* (010)-oriented monoclinic Al1 Ga1 Se3 surface (Cc), AlSe$_2$-terminated, with Ga$_2$Se$_2$ beneath, from the bulk band edges: r²SCAN+rVV10 valence band maximum below the vacuum level 5.73 eV
* tetragonal Cd1 Te2 Zn1 (I$\bar{4}$2d), Te antisite on the Cd site: r²SCAN+rVV10 with HSE06 band edges no-phonon line energy for hole trapping by the defect in charge state -1 1.35 eV, Franck–Condon shift for hole capture at charge -1 0.72 eV, average vibrational quantum for hole capture by a center of charge -1 9 meV, lower-bound Huang-Rhys factor for capture of a hole by the defect with charge -1 76.1, classical hole capture barrier from the configuration coordinate diagram (initial charge -1) 0.13 eV, photoluminescence peak energy for radiative recombination of a valence-band hole with the defect in charge state -1 0.62 eV
* Ga2Te5 (I4/m), Te vacancy, site 2a at 0 0 0, in the growth that favours it most: r²SCAN+rVV10 with HSE06 band edges ΔH$_f$ (E$_F$ = E$_{VBM}$ + E$_g$/2) 1.02 eV
* monoclinic O9 Sr3 W2 (C2/c), La-on-Sr substitution, 4e (0, 0.24, 0.25): r²SCAN with HSE06 band edges (remark: further charges may be stable) (0/+) charge transition level above the VBM 3.71 eV, (0/+) charge transition level below the CBM 0.59 eV